First-principles data

- Cr2SnGe (space group I4/mmm): DFT-r2SCAN D_calc 6.87 g/cm³, E_compound − E_competing phases 163 meV atom⁻¹, E_coh 3.37 eV/atom, D(EF) 0.47 per eV per atom
- FePdAs (space group P2₁/m): DFT-r2SCAN D_calc 8.97 g/cm³, E_compound − E_competing phases 51 meV atom⁻¹, E_coh 4.07 eV/atom, D(EF) 0.45 per eV per atom
- Ba3IrO5 (space group C2/m): DFT-r2SCAN D_calc 7.09 g/cm³, E_compound − E_competing phases 183 meV atom⁻¹, E_coh 5.16 eV/atom
- CoNb₄SiTe₄ (space group Ibam): optB88-vdW D_calc 6.90 g/cm³, E_compound − E_competing phases 78 meV atom⁻¹, D(EF) 0.26 per eV per atom
- Si₂Se₃ (space group P3̄): r2SCAN+rVV10 D_calc 3.34 g/cm³, E_compound − E_competing phases 15 meV atom⁻¹, E_coh 3.99 eV/atom
- alpha-titanium (space group P6₃/mmc), no spin: DFT-r2SCAN D_calc 4.59 g/cm³, E_coh 4.67 eV/atom, D(EF) 0.811 per eV per atom [measured: Ti (P63/mmc): density = 4.5 g/cm³ (298 K), cohesive energy = 471 kJ/mol (heat of sublimation)]
- CrC3O6 (space group P-1): r2SCAN+U+rVV10 D_calc 2.93 g/cm³, E_compound − E_competing phases 50 meV atom⁻¹
- MnInO₂(BO₃) (space group P1̄): r2SCAN+U D_calc 5.37 g/cm³, E_compound − E_competing phases 58 meV atom⁻¹, D(EF) 0.26 per eV per atom